First-principles data

## beta-Si3N4, P interstitial (P_i), +2 charge state with 1 unpaired e⁻
hybrid DFT (HSE06) results
on-site spring constant k_min of phosphorus in the most compliant direction: 4.2 eV/Å²
on-site force constant of P along the intermediate principal axis: 13.2 eV/Å²
on-site force constant of P along the stiffest direction: 15.9 eV/Å²